DFT results

TiMn2B6 in R-3m was studied in revPBE, where its computed energy band gap equals 0.0 eV.

Within PBE, a 2D form of SbNbSe4 in P2/m (3 monolayers) is found to have a computed energy band gap of 0.0 eV.

Experiment gives MgTe (phase not stated) a band gap of 3.49 eV. rock-salt MgTe was studied in r2SCAN, where its computed energy band gap equals 1.0 eV.

Measurements on La (phase not stated) find a band gap of 0 eV (a metal, no gap). hexagonal close-packed La was studied in WC, where its computed energy band gap equals 0.0 eV.

Within PBE, CaCd3Ge in P4/nmm is found to have a computed energy band gap of 0.0 eV.

A 2D form of Sn5ZnO6 in Pmm2 (1 monolayer) was studied in PBE0@PBE, where its computed energy band gap equals 4.2 eV.

Within LDA, the (110) facet of half-Heusler MgCuSn (6.6 Å slab) is found to have a computed energy band gap of 0.0 eV.

The (10-10) facet of MgZn5O6 in P31m (4.9 Å slab) was studied in PBE, where its computed energy band gap equals 1.9 eV.